crystal & space group & system & method & remark & result \\
\hline
wurtzite mercury sulfide & - & gallium substitutional on mercury, 1 in 18 & r2SCAN & doubtful: it includes the strain energy of another functional's geometry & ΔE$_{sub}$ -0.92 eV \\
Hf$_{3}$Ti$_{3}$C$_{2}$N$_{4}$ & Cm, monoclinic & neutral hafnium vacancy defect (next to 3 C and 3 N), 36-atom cell, from the pure elements & optB88-vdW & doubtful: it includes the strain energy of another functional's geometry & E$_{f}$ 5.05 eV \\
(11-20) InGaNAs surface & P3m1, trigonal & 7.4 Å film & revPBE & - & calculated minimum direct energy gap 0.569 eV \\
2H-tungsten disulfide & P6$_{3}$/mmc, hexagonal & two-dimensional crystal, 3 layers & LDA & - & energy of cleavage 0.30 J/m^2 \\